DFT results

We ran HSE06 + spin-orbit coupling on electron carriers in niobium dioxide (NbO2) (C2/m) and found that its Seebeck coefficient at 900 K (doping 1e+18 per cm³) is -133 μV/K, its Seebeck coefficient at 900 K (doping 1e+19 per cm³) is -143 μV/K, its Seebeck coefficient at 900 K (doping 1e+20 per cm³) is -204 μV/K and its Seebeck coefficient at 900 K (doping 1e+21 per cm³) is -122 μV/K.
We ran r2SCAN + spin-orbit coupling on mobile holes (h⁺) in V2TiBaO8 (C2/m) and found that its Seebeck coefficient at 900 K (doping 1e+18 per cm³) is 787 μV/K, its Seebeck coefficient at 900 K (doping 1e+19 per cm³) is 588 μV/K, its Seebeck coefficient at 900 K (doping 1e+20 per cm³) is 390 μV/K and its Seebeck coefficient at 900 K (doping 1e+21 per cm³) is 197 μV/K.